1. α-cristobalite SiO2(101) surface with 4.9 single silanols/nm², etch step (*O)3Si(OH) + H3PO4(g) → (*O)2Si(OH)(OPO(OH)2) + *OH (H3PO4 breaking the Si-O back bond), in-plane cell area of 1.63 nm²: HSE06-D3(BJ)//r2SCAN+rVV10 (remark: not checked against measurements) adsorption energy E_ads before reaction (negative = exothermic) -1.35 eV, ΔE_rxn from isolated reactants to product -0.11 eV, ΔE_rxn (separated reactants → product, best site found) -0.80 eV
2. otherwise H-covered Si(110), reaction SiH2Cl2(g) → SiHCl2* + H* (dissociative adsorption) at two bonded surface atoms (bare Si and bare Si), 1.25 nm² cell: HSE06-D3(BJ)//r2SCAN+rVV10 (remark: not checked against measurements) E_ads before reaction (negative = bound) -0.57 eV, energy of reaction, from isolated reactants to product -2.58 eV
3. GaN(000-1)-(2×2)-Ga_ad, clean surface, reaction GeH4(g) → GeH3* + H* (dissociative adsorption; GeH3 goes to the Ga adatom and H to the N rest atom) at an adatom and the nearest rest atom (bare Ga and bare N), surface supercell of 1.05 nm²: HSE06-D3(BJ)//r2SCAN+rVV10 (remark: not checked against measurements) E_ads before reaction (negative = bound) -0.67 eV, energy of reaction, from isolated reactants to product -3.51 eV
4. amorphous Si3N4 substrate covered with NH2 at 4.3 per nm² and NH at 4.3 per nm², etch step (*N)2(*NH)SiF + H2O(g) → (*N)(*NH)SiF(OH) + *NH (H2O breaking the Si-N back bond (to *N)), at the Si atom initially bonded to one F (1.61 Å) and three N (1.70, 1.78, 1.82 Å), 1.82 Å bond cleaved, 1.16 nm² surface cell: HSE06-D3(BJ)//r2SCAN+rVV10 (remark: not checked against measurements; one patch of a glass that a learned potential made; one site of one small amorphous model; the surface is metastable, as it has a lower form) adsorption energy E_ads before reaction (negative = exothermic) -0.70 eV
5. chlorine-terminated Ge(110) surface, reaction SiH4(g) + Cl* → H* + SiH3Cl(g) (exchange with a surface group; the two bonds swap partners) at a surface Ge atom, surface supercell of 1.36 nm²: RPBE//r2SCAN+rVV10 (remark: not checked against measurements; includes the strain of a crowded layer) E_ads before reaction (negative = bound) 0.05 eV, energy of the separated products relative to the separated reactants -0.94 eV, reaction energy to the adsorbed product state, referenced to the separated reactants, before desorption -0.83 eV, desorption energy E_des (gaseous product) -0.11 eV
6. 4H-SiC (0001) surface with all dangling bonds capped by H, reaction SiH4(g) + H* → SiH3* + H2(g) (exchange with a surface group; the molecule's Si atom gives one of its own H atoms to the leaving group, and takes the surface's) at a surface Si atom, surface supercell of 0.98 nm²: ωB97M-V//r2SCAN+rVV10 with a CCSD(T) cluster correction (remark: not checked against measurements) E_ads before reaction (negative = bound) -0.17 eV, energy of the separated products relative to the separated reactants 1.94 eV, reaction energy to the adsorbed product state, referenced to the separated reactants, before desorption 1.89 eV, desorption energy E_des (gaseous product) 0.05 eV
7. otherwise H-saturated Si(001)(2×1), reaction SiHCl(g) → SiHCl* (addition to dangling bonds; the Si atom bridges the two sites) at the two atoms of one dimer (bare Ge and bare Ge), surface supercell of 2.36 nm²: HSE06-D3(BJ)//r2SCAN+rVV10 (remark: not checked against measurements; one of the step's bonds has already formed) E_ads before reaction (negative = bound) -2.07 eV
8. Ru(0001) with a 0.25 ML p(2×2) O overlayer in hcp hollow sites, reaction Ru(dmbd)(CO)3 → Ru(dmbd)(CO)2* + CO* (dissociative adsorption; dmbd = 2,3-dimethylbutadiene), surface supercell of 1.01 nm²: RPBE//r2SCAN+rVV10 (remark: not checked against measurements) E_ads before reaction (negative = bound) -0.27 eV, energy of reaction, from isolated reactants to product -0.38 eV, reaction energy ΔE, separated reactants → product, at the most favorable site found -0.80 eV
9. β-ZrF4 (-111) facet, ligand transfer F* + HCl → Cl* + HF, which hands Cl to a top Zr atom (originally bonded to 6 F), cell area 1.80 nm²: ωB97M-V//r2SCAN+rVV10 (remark: not checked against measurements) E_ads before reaction (negative = bound) -0.39 eV, ΔE (separated reactants → separated products) 0.29 eV, reaction energy to the adsorbed products, referenced to the separated reactants, excluding desorption 0.14 eV, desorption energy of the product molecule 0.16 eV
10. bare amorphous HfO2, etch step *HfBr3 + HBr(g) → *HfBr3-Br + H (on 1 O) (HBr splitting its H-Br bond; once the site has reacted with 3 HBr), 1.19 nm² cell: RPBE//r2SCAN+rVV10 (remark: not checked against measurements; one patch of a glass that a learned potential made) E_ads before reaction (negative = bound) 0.12 eV
11. LaF3(0001), ligand transfer F* + HCl → Cl* + HF, which hands Cl to a top La atom (originally bonded to 9 F), 1.33 nm² cell: r2SCAN+rVV10 (remark: not checked against measurements) E_ads before reaction (negative = bound) -0.56 eV, ΔE (separated reactants → separated products) -0.15 eV, reaction energy to the adsorbed products, referenced to the separated reactants, excluding desorption -0.70 eV, desorption energy of the product molecule 0.55 eV
12. otherwise H-covered Si(001)-2×1, reaction Si2H6(g) → SiH3* + SiH3* (dissociative adsorption; SiH3 goes to the As atom and SiH3 to the Si atom) at the two atoms of one dimer (bare Si and bare As), 2.36 nm² cell: RPBE//r2SCAN+rVV10 (remark: not checked against measurements) E_ads before reaction (negative = bound) 0.29 eV, energy of reaction, from isolated reactants to product 0.17 eV
13. clean bixbyite-type In2O3(111), etch step CH3F(g) → CH3 (on 1 O) + F (on 2 In) (CH3F breaking its C-F bond), in-plane cell area of 1.78 nm²: rev-vdW-DF2//r2SCAN+rVV10 (remark: not checked against measurements) adsorption energy E_ads before reaction (negative = exothermic) -0.56 eV, ΔE_rxn from isolated reactants to product -1.93 eV
14. clean GaP(110), reaction Mg(C5H5)2(g) → MgC5H5* + C5H5* (dissociative adsorption; MgC5H5 goes to the P atom and C5H5 to the Ga atom) at two bonded surface atoms (bare Ga and bare P), 1.25 nm² cell: ωB97M-V//r2SCAN+rVV10 (remark: not checked against measurements) E_ads before reaction (negative = bound) -1.28 eV, energy of reaction, from isolated reactants to product -0.69 eV
15. hydroxylated anatase TiO2(001), with 4.7 terminal OH per nm², reaction OH* + CF3COOH → O2CCF3* + H2O (surface group's replacement), 1.28 nm² cell: HSE06-D3(BJ)//r2SCAN+rVV10 (remark: not checked against measurements) E_ads before reaction (negative = bound) -0.92 eV, energy of the separated products relative to the separated reactants 0.04 eV, energy change from the separated reactants to the separated products, at the energetically preferred site found -0.10 eV, reaction energy to the adsorbed product state, referenced to the separated reactants, before desorption -0.69 eV, desorption energy E_des (gaseous product) 0.74 eV
16. clean Si(001)-2×1, with one P atom just under the site, reaction SiH4(g) → SiH3* + H* (dissociative adsorption) at the two atoms of one dimer (bare Si and bare Si), 2.36 nm² cell: r2SCAN+rVV10 (remark: not checked against measurements) E_ads before reaction (negative = bound) -0.37 eV, energy of reaction, from isolated reactants to product -2.34 eV
17. unmodified (-111) face of monoclinic-phase ZrO2, ligand transfer O* + Hacac → O-H* + acac*, which hands acac to a top Zr atom (originally bonded to 6 O), cell area 1.33 nm²: r2SCAN+rVV10 (remark: not checked against measurements) E_ads before reaction (negative = bound) -1.67 eV, reaction energy referenced to the separated reactants -2.43 eV, reaction energy (from the separated reactants to the product, in the surface's lowest form found) -2.66 eV
18. clean GaAs(110), reaction SiH4(g) → SiH3* + H* (dissociative adsorption; SiH3 goes to the As atom and H to the Ga atom) at two bonded surface atoms (bare Ga and bare As), 1.35 nm² cell: RPBE//r2SCAN+rVV10 (remark: not checked against measurements) E_ads before reaction (negative = bound) 0.14 eV, energy of reaction, from isolated reactants to product 0.04 eV
19. H-terminated Si0.75Ge0.25(001)-(2×1) apart from the reaction site, reaction Si2H6(g) → SiH3* + SiH3* (dissociative adsorption) at the two atoms of one dimer (bare Si and bare Si), surface supercell of 2.41 nm²: RPBE//r2SCAN+rVV10 (remark: not checked against measurements; one random arrangement of the alloy) E_ads before reaction (negative = bound) 0.15 eV, energy of reaction, from isolated reactants to product -1.89 eV
20. otherwise clean (2×4)-reconstructed (001) surface of InP with mixed dimers, reaction H2(g) + CH3* → H* + CH4(g) (exchange with a surface group; the molecule's H atom bonds to the surface group's C atom, and the rest of the molecule stays on the surface) at a surface In atom, neighbouring P atom carrying H, lateral cell area 2.77 nm²: rev-vdW-DF2//r2SCAN+rVV10 (remark: not checked against measurements) E_ads before reaction (negative = bound) -0.05 eV, energy of the separated products relative to the separated reactants -0.41 eV, reaction energy to the adsorbed product state, referenced to the separated reactants, before desorption -0.51 eV, desorption energy E_des (gaseous product) 0.10 eV
21. bare α-Al2O3(0001), etch step Cl2(g) → Cl (on 1 Al) + Cl (on 1 O) (Cl2 breaking its Cl-Cl bond), 1.37 nm² cell: HSE06-D3(BJ)//r2SCAN+rVV10 (remark: not checked against measurements) E_ads before reaction (negative = bound) -0.57 eV, reaction energy referenced to the separated reactants -0.97 eV
22. fluorinated wurtzite ZnO(10-10), with 11.9 F per nm², ligand transfer F* + SnCl4 → Cl* + SnFCl3, which hands Cl to a top Zn atom (originally bonded to 4 F and 1 O), 1.34 nm² cell: HSE06-D3(BJ)//r2SCAN+rVV10 (remark: not checked against measurements; the surface is metastable, as it has a lower form) E_ads before reaction (negative = bound) -0.91 eV, ΔE (separated reactants → separated products) -0.27 eV, reaction energy to the adsorbed products, referenced to the separated reactants, excluding desorption -1.21 eV, desorption energy of the product molecule 0.95 eV
23. amorphous HfF4 (a-HfF4), ligand transfer F* + Si(CH3)4 → CH3* + SiF(CH3)3, which hands CH3 to a top Hf atom (originally bonded to 6 F), cell area 1.39 nm²: rev-vdW-DF2//r2SCAN+rVV10 (remark: not checked against measurements; one site of one small amorphous model) E_ads before reaction (negative = bound) -0.38 eV, ΔE (separated reactants → separated products) 0.71 eV, reaction energy to the adsorbed products, referenced to the separated reactants, excluding desorption -0.08 eV, desorption energy of the product molecule 0.79 eV
24. MgCl2 surface with (10-14) orientation, ligand transfer Cl* + HCOOH → HCOO* + HCl, which hands HCOO to a top Mg atom (originally bonded to 5 Cl), cell area 1.56 nm²: rev-vdW-DF2//r2SCAN+rVV10 (remark: not checked against measurements) E_ads before reaction (negative = bound) -0.97 eV, ΔE (separated reactants → separated products) 0.03 eV, reaction energy to the adsorbed products, referenced to the separated reactants, excluding desorption -0.28 eV, desorption energy of the product molecule 0.30 eV, reaction energy from the separated reactants to the separated products, in the surface's lowest form found -0.13 eV